We ran optB86b-vdW on titanium monosilicide (TiSi) in Cmmm, orthorhombic (under biaxial strain of +1% in the (010) plane, other dimensions fixed) and found that its lowest zone-center optical phonon frequency (negative if imaginary) is 126.4 cm-1.